Computed values

| Crystal | Symmetry | Method | Remark | Result |
|---|---|---|---|---|
| I6KLi2Tl3 | C2/m | r²SCAN+rVV10 | - | ΔEf -1.06 eV per atom |
| CrRu5Sc6 | Cmmm | r2SCAN | metallic, and in good metals electrons carry most of the heat | bulk-to-shear modulus ratio 2.35; longitudinal acoustic velocity 5.56 km s⁻¹; shear wave velocity 2.90 km s⁻¹; Debye velocity 3.24 km s⁻¹; Debye temperature TD 378 K; κL,min 0.97 W m⁻¹ K⁻¹ |
| AgGaGeSe4 | I-4 | r²SCAN+rVV10 | - | avg. Bader charge (Ag) 0.32 e; avg. Bader charge (Ga) 1.06 e; avg. Bader charge (Ge) 1.02 e; avg. Bader charge (Se) -0.60 e |
| BaGePdSi2 | I4mm | r2SCAN | - | ΔEf -0.52 eV per atom |
| Sc5Zn2Ga5 | Immm | r2SCAN | - | unscreened Drude plasma energy 2.26 eV; unscreened plasma energy (minimum over polarisation directions) 2.16 eV; lowest volume plasmon energy Ep 14.24 eV; absorptance averaged over the solar spectrum in the opaque limit 44 %; T_vis of a 10 nm film 22 %; width of the hyperbolic region 0.00 eV |
| AuFeZr4 | P4/mcc | r2SCAN | - | ⟨V_Bader⟩(Zr) 18.7 Å3; ⟨V_Bader⟩(Fe) 20.8 Å3; ⟨V_Bader⟩(Au) 25.7 Å3 |
| C2CaO4 | C2/m | r2SCAN | - | E_hull 70 meV per atom; cohesive energy Ec 6.06 eV per atom; mass density 1.94 g/cm3 |
| Te2Zr | P6_3mc | HSE06 | - | calculated energy band gap 0.00 eV |
| Ni3O14P4Pb | P2_1/c | r²SCAN+U | - | E_hull 0.0 meV per atom; mass density 4.83 g/cm3; heat of formation with spin-orbit effects included -2.136 eV per atom |
| Si6Ta3V7 | P-62m | r2SCAN | - | density of states at the Fermi energy including spin-orbit interaction 0.54 per eV per atom; cohesive energy with SOC 5.81 eV per atom |
| C3H9SBr | P2_1/m | r²SCAN+rVV10 | - | pressure coefficient of the band gap dE_g/dP -117 meV/GPa; calculated V(dE_g/dV) 1.28 eV; calculated logarithmic volume derivative of the minimum direct bandgap 0.88 eV; bulk modulus under hydrostatic loading 11.0 GPa |
| HgLaRbTe3 | Cmcm | HSE06 | - | calculated energy band gap 1.75 eV |